DFT results

| Compound | System | Method | Remark | log10 of the net turnover frequency in s⁻¹ at 150 °C, neglecting competing reactions | log10 of the net turnover frequency in s⁻¹ at 250 °C, neglecting competing reactions | log10 of the net turnover frequency in s⁻¹ at 350 °C, neglecting competing reactions |
|---|---|---|---|---|---|---|
| non-crystalline SiO$_{2}$ with 4.1 surface OH groups per square nanometer | reaction O-H* + HfCl4 → O-HfCl3* + HCl at a full inhibitor layer of butyl(dimethylamino)dimethylsilane (bound by SiMe2(nBu)(NMe2) + H* → SiC6H15* + C2H7N; 2.1 per nm²), less one molecule per cell,, supercell area 1.45 nm², p$_{gas}$ = 10 Pa | transition-state theory on optB88-vdW//r²SCAN+rVV10 | not checked against measurements; one patch of a glass that a learned potential made; the slab has a lower form; with estimated vibrations | 4.1 | 3.9 | 3.4 |